[PBEsol] CsCl-type ruthenium aluminide, +2.4% biaxial strain in the (001) plane (remark: doubtful): elastic strain energy = 15.79 meV/atom
[SCAN] Mg₄S₂SeTe in No. 156, -1.5% biaxial strain in the (0001) plane: theoretical minimum direct band gap = 1.754 eV